First-principles data

PBEsol gives random substitution of tantalum by silver in Ta in Im-3m, cubic (3.0 per 100 lattice sites) a typical nearest-neighbor distance d(Ag–Ag) of 4.72 Å, a typical shortest Ag–Ta distance for each Ag atom of 2.86 Å and a typical nearest-neighbor distance d(Ta–Ta) of 2.80 Å.